## single Nb adatom on a WS2 monolayer
r²SCAN+rVV10 results
remark: this method missed its lab check on barriers; the adatom is metastable, as it's lower once it enters or rearranges the surface
E_d (hopping, easiest direction): 0.579 eV

## IrCl3 adsorbed on Ir(111) precovered with 9.7 O per nm², 1.03 nm² cell
rev-vdW-DF2 results
remark: the layer rearranges into a higher form than its reference, and a lower one may exist; the search may have missed a lower arrangement of the layer
shortest adsorbate-surface Ir-Ir bond length: 2.61 angstrom
shortest Cl-Ir distance (adsorbate Cl, surface Ir): 2.38 angstrom
longest Ir-Cl bond length in the adsorbate: 2.31 angstrom

## cubic ZrN, Pd-vacancy pair (Pd_Zr–V_Zr), in the most stable geometry along its diffusion pathway
PBEsol results
remark: a rival form or path lies close; not checked against measurements
V_rel: 0.3 Å^3

## a single Ir adatom on Ni(100)
r²SCAN+rVV10 results
remark: this method missed its lab check on metal adatoms
E_b of the adatom relative to the free atom (negative = bound): -6.236 eV

## MoO2Br2* on Si-terminated Mo5Si3(110)
optB88-vdW//rev-vdW-DF2 results
remark: the same calculation in rev-vdW-DF2 missed its lab check
adsorbate binding energy (negative = attractive): -2.85 eV
formation energy ΔE_f with respect to solid molybdenum and gaseous HBr, H2O and H2: -3.82 eV

## amorphous gallium zinc oxide with an atomic Ga:Zn ratio of 1:5, O atom (neighbours Ga at 1.84 Å (which has 4 O), Zn at 1.93 Å (4 O), Zn at 1.96 Å (4 O); 3.05 Å from the defect) at an O vacancy holding one H (charge +1; as H on metal; the missing O was bonded to 4 Zn; nearest metals Zn at 1.9 Å, Zn at 2.0 Å, Zn at 2.0 Å, Zn at 2.4 Å and Zn at 3.1 Å)
r²SCAN ΔSCF results
remark: not checked against measurements; a learned potential made the glass; without the cell's charged background, about 0.2 eV higher per unit of positive charge
O 1s core-level binding energy shift relative to the O average in the defect-free film: -0.03 eV

## 3C-SiC, native C interstitial, 3C polytype, charge +2, D2d symmetry, local vibrational mode: the highest of 2, mainly a stretch of C-C
r2SCAN results
harmonic vibrational frequency shift on substituting ¹³C for the defect's ¹²C: -34.0 cm-1
Δω_harm (¹²C→¹³C, one C at 1.26 Å from defect C): -34.0 cm-1

## Ge(OH)F2-GeH3 + F⁻ reaction in water (Ge-Ge cleavage, Ge cluster model), 3 additional explicit water molecules, 1 M etchant, associative pathway, not the lowest path found
LC-ωPBE-D3(BJ)/SMD//B3LYP-D4 results
remark: this method missed its lab check; the vibrations don't confirm a saddle; ωB97M-V's barriers for Ge and SiGe are far above those from measured etch rates
effective activation Gibbs energy at 25 °C (maximum rise above the lowest preceding minimum, reactants included): 159.1 kJ/mol

## C (space group Fd-3m), Be-O pair (Be_C–O_C), charge -1, spin 1/2, about Cs symmetry, nucleus: O with 2 C at 1.45 Å and 1 Be at 1.62 Å, part of the defect, 2.07 Å from the atom with the most spin
r²SCAN on HSE06 geometries results
net spin within the atom's Voronoi cell: 0.094 electrons

## Si0.5Ge0.5(100)-2×1 capped with one F per dimer atom, etch step F2(g) → F (on a further Ge) + F (on a further Si), with the surface's Si-Ge and Ge-F parted, and Ge-F formed (the first reaction of F2 near the Si-Si back bond of (*Si)SiF3; once the site has reacted with 2 F2), near the site: one Si atom starts bonded to Si at 2.34, Si at 2.36, Si at 2.38, Ge at 2.40 Å, 1.22 nm² cell
r²SCAN+rVV10 results
remark: not checked against measurements; one random arrangement of the alloy
pre-reaction adsorption energy, negative for a bound state: -0.23 eV
product energy with respect to the separated reactants: -6.11 eV

## HCl on the Si-terminated RhSi(011) surface (MnP type, axes b < a < c) with a precoverage of 8.8 Cl per nm², supercell area of 1.58 nm²
RPBE//rev-vdW-DF2 results
remark: the same calculation in rev-vdW-DF2 missed its lab check on clean surfaces
adsorbate binding energy (negative = attractive): 0.65 eV

## wurtzite AlN (space group P63mc), Zr on Al's site next to a vacancy of Al, charge 0, spin 1, about Cs symmetry, nucleus: Al with 4 N at 1.87 to 1.89 Å, 1.87 Å from the atom with the most spin, mean of 2 alike, the higher in isotropic coupling's size of 2 such
r²SCAN on HSE06 geometries results
e²qQ/h of ²⁷Al: 2.84 MHz
net spin within the atom's Voronoi cell: -0.002 electrons

## amorphous In-Ga-Zn oxide (In:Ga:Zn = 1:3:6), Zn atom (bonded to 4 O; 3.46 Å from the defect) at interstitial H (charge -1; as a hydroxyl; nearest metals Ga at 2.3 Å, Zn at 2.3 Å, Zn at 2.6 Å, Zn at 2.7 Å and Zn at 2.8 Å)
LAK on r²SCAN geometries results
remark: such values missed their lab check; a learned potential made the glass; metals trap two of the electrons, and in HSE06 such forms are almost never as stable as charge +1; the sign means little, as η is near 1
⁶⁷Zn NMR quadrupolar coupling parameter C_Q: 18.3 MHz

## ordered In0.5Al0.5P (space group P-4m2), substitutional Sc on the In site
HSE06 results
distance between Sc and its nearest neighbor P in the 0 charge state: 2.53 angstrom
scandium displacement from the lattice site in the 0 charge state: 0.01 angstrom

## Ni2Si (space group Pnma), migration of the W interstitial, lattice parameters b < a < c
r2SCAN results
Bader atomic charge of tungsten in the transition-state configuration: 0.42 e
magnetic moment of W at the transition state: 0 μB
saddle-point relaxation volume: 28.6 Å^3
d_min(W-Ni) at the TS: 2.26 angstrom
d_min(W-Si) at the TS: 2.32 angstrom

## prereactive complex of the gas-phase abstraction Nb(N(CH3)2)5 + CH3 → Nb(CH3NCH2)(N(CH3)2)4 + CH4, multiplicity = 2
PW6B95-D3(BJ)//ωB97X-D3(BJ) results
remark: not checked against measurements
ΔH_298 with respect to the isolated reactants: -10.5 kJ/mol

## gaseous GeOI2, name: diiodooxogermanium
G0W0@ωB97X-D3(BJ)//ωB97X-D3(BJ) results
remark: not checked against measurements
binding energy of occupied level 10, counted from the highest, with levels of like energy grouped: 22.1 eV
binding energy of occupied level 11, counted from the highest, with levels of like energy grouped: 22.7 eV
binding energy of occupied level 12, counted from the highest, with levels of like energy grouped: 28.0 eV

## GaN, As-Cd pair (As_N–Cd_Ga), charge 0, spin 1/2, about Cs symmetry, nucleus: N with 3 Ga at 1.90 to 1.92 Å and 1 Cd at 2.12 Å, 3.47 Å from the atom with the most spin, mean of 3 alike
DD-PBE0 on HSE06 geometries results
¹⁴N Fermi contact hyperfine constant: 4.90 MHz
axial part b of the ¹⁴N hyperfine interaction (A∥ = a_iso + 2b): 3.74 MHz
¹⁴N nuclear quadrupole coupling constant: -0.65 MHz
net spin within the atom's Voronoi cell: 0.068 electrons

## the transition state for diffusion of F into the stepped Rh(211) surface, 1.4 F atoms/nm², between its most stable site on the surface and that up to 2.15 Å deep
rev-vdW-DF2 results
remark: the saddle leads to a state with a displaced host atom
ν_⊥(F) (lower of two modes perpendicular to the path, fixed host): 176 cm-1
frequency ν of the stiffer of the two F vibrations perpendicular to the diffusion path, host held fixed: 311 cm-1

## unpassivated W(110) surface, reaction F* + SiF3* → SiF4 (ligand's removal by a reducing agent's fragment; following SiF4 → SiF3* + F*; the grafted Si is bonded to three W of the surface), 1.13 nm² supercell
r²SCAN+rVV10 results
remark: the saddle covers only part of the step
net Bader charge of the reacting Si atom at the saddle point: 2.17 e

## gaseous Hf(CH2Ph)Cl3, name: (benzyl)trichlorohafnium
G0W0@ωB97X-D3(BJ)//ωB97X-D3(BJ) results
remark: not checked against measurements
binding energy of occupied level 7, counted from the highest, with levels of like energy grouped: 12.4 eV
binding energy of occupied level 8, counted from the highest, with levels of like energy grouped: 12.6 eV
binding energy of occupied level 9, counted from the highest, with levels of like energy grouped: 12.8 eV
binding energy of occupied level 10, counted from the highest, with levels of like energy grouped: 12.9 eV
binding energy of occupied level 11, counted from the highest, with levels of like energy grouped: 13.3 eV
binding energy of occupied level 12, counted from the highest, with levels of like energy grouped: 14.0 eV

## gaseous SiMe3F, name: fluorotrimethylsilane
binary-encounter-Bethe (BEB) theory on Hartree-Fock orbitals with an ωB97M-V threshold results
remark: this method missed its lab check
maximum total electron-impact ionization cross section: 12.4 Å²

## uncovered (0001) face of cobalt, C atom (bonded to 3 H and N; one of 2 alike) of intact adsorbed HNMe2, coverage 1.19 × 10¹⁴ cm⁻²
PBEsol ΔSCF on r²SCAN+rVV10 geometries results
remark: its lab check passed, but had no case like this
C 1s BE (vs. E_F, one-point calibration to experiment): 285.59 eV

## clean monoclinic HfO2(-111) surface, band of the torsion of CH3 bonded to N (mixed with the skeletal bend at Si bonded to two C, N and O; rock of CH3 bonded to Si; the highest in wavenumber of 3 such; one mode per cell) at the reacting site after the step SiMe2(NMe2)2 → SiMe2(NMe2)* + NMe2*, 1.3 nm² surface cell
r²SCAN+rVV10 results
remark: such values missed their lab check in r2SCAN+rVV10; the product may have lower forms
ω_harm: 392 cm-1
harmonic frequency with H replaced by D: 339 cm-1

## tetragonal SrTiO3 (space group I4/mcm), substitutional Os on the Ti site, spin magnetic moments of 2 and 3 μB in charge states +2 and +1, respectively
HSE06 results
remark: depends on the cell's size; may include a distortion of the host itself; such values missed their lab check
Franck–Condon shift d_FC in charge state +2, from the geometry of charge state +1: 0.88 eV
Huang–Rhys factor for lattice relaxation after the charge-state change +1 → +2, evaluated in charge state +2: 16
effective phonon frequency ħΩ for charge state +2 in the +2/+1 configuration coordinate diagram: 46 meV
Franck–Condon shift d_FC in charge state +1, from the geometry of charge state +2: 0.91 eV
Huang–Rhys factor for lattice relaxation after the charge-state change +2 → +1, evaluated in charge state +1: 16
effective phonon frequency ħΩ for charge state +1 in the +2/+1 configuration coordinate diagram: 46 meV

## interstitial F at the coincidence interface of NiAl(110) with N-terminated wurtzite AlN(000-1), one solute atom per 0.93 nm², matched at 8:11 surface cells, rotated by 12.4°, AlN strained by 3.7% and -2.7%
PBEsol results
remark: not checked against measurements; an idealized interface, with no sites tried inside the AlN
most negative segregation energy from an interstitial site in bulk NiAl (negative if segregation is favoured): -3.69 eV

## (110)-oriented silicon in which every top surface atom carries one H atom, etch step (*Si)(*SiH)2Si• + CF4(g) → (*Si)(*SiH)2SiF + CF3(g) (the dangling bond taking F from CF4), cell area 1.25 nm²
transition-state theory on rev-vdW-DF2//r²SCAN+rVV10 results
remark: r2SCAN+rVV10 missed its lab check on barriers; semilocal DFT tends to lower or remove radicals' barriers
log10 of the elementary-step rate per free surface site in s⁻¹ from the gas at p = 1 Torr and T = 25 °C: -12.3
log10 of the elementary-step rate per free surface site in s⁻¹ from the gas at p = 1 Torr and T = 250 °C: -5.5
log10 of the elementary-step rate per free surface site in s⁻¹ from the gas at p = 1 Torr and T = 600 °C: -1.7
log base 10 of the per-second reaction rate constant of the adsorbed species at 25 °C: -4.1

## reaction Cu(hfac)(cod)* → Cu(hfac)* + cod* on Al-terminated θ-CuAl2(001) precovered with 1.6 CH3CH(CH2)CH3 per nm², 1.83 nm² cell, cod: 1,5-cyclooctadiene, hfac: hexafluoroacetylacetonate
optB88-vdW//rev-vdW-DF2 results
remark: the same calculation in rev-vdW-DF2 missed its lab check on clean surfaces' barriers; the surface itself rearranges; an adsorbed state may be short-lived; it may split as it lands; the layer has a lower arrangement that the search missed; the saddle has no imaginary mode on a rigid slab; the layer rearranges into a lower form than its reference; further bonds break past the saddle
energy barrier for the surface reaction from the adsorbed initial state: 1.07 eV

## Ni atom dissolved interstitially in amorphous Al3O3N, +1 charge state, Fermi level at the middle of the gap, averaged over supercells using the most stable site in each
PBEsol on r²SCAN geometries results
remark: not checked against measurements; a learned potential made the glass; the glass settled further in some cells
solution energy referenced to bulk Ni: 2.03 eV
E_sol (ref. free Ni atom): -3.43 eV

## Mo(CO)6(g) + 6 SiH2I2(g) → MoSi2(s) + 4 SiHI3(g) + 6 CO(g) + 4 H2(g)
r²SCAN+rVV10//rev-vdW-DF2 results
remark: this method missed its lab check, putting depositions too far uphill
electronic contribution to the reaction energy: 3.44 eV
ΔG_rxn (200 °C, each gas at 1 bar): -1.07 eV
ΔG_rxn (300 °C, each gas at 1 bar): -1.92 eV
ΔG_rxn (400 °C, each gas at 1 bar): -2.77 eV

## V_O near the Al2O3/Ge(001) interface, depth 0.4 Å into a-Al2O3 above interface 1, the upper Ge(001) face
TASK results
remark: one site in one model; shallow levels aren't counted
stable charge state throughout the Ge band gap: 0.00 e

## amorphous Ga-Zn oxide (Ga:Zn = 1:2), O atom (neighbours Zn at 1.86 Å (which has 2 O), Zn at 1.90 Å (4 O), Zn at 2.05 Å (4 O), Zn at 2.10 Å (4 O); 2.67 Å from the defect) at an O vacancy (charge 0; the missing O was bonded to 1 Ga and 3 Zn; nearest metals Zn at 1.4 Å, Ga at 1.7 Å, Zn at 2.5 Å, Zn at 2.7 Å and Zn at 2.8 Å)
r²SCAN with half a core hole results
remark: such values missed their lab check; a learned potential made the glass
ΔE_onset (O K-edge XAS, relative to the same atom without the defect): -0.27 eV
centre-of-gravity shift of the O K-edge absorption spectrum with respect to the same atom in the defect-free cell: -0.24 eV